We ran r²SCAN on Ba2YAgO3Te in P4/nmm and found that its volumetric mass density is 6.25 g/cc and its crystal binding energy relative to isolated atoms is 5.31 eV per atom.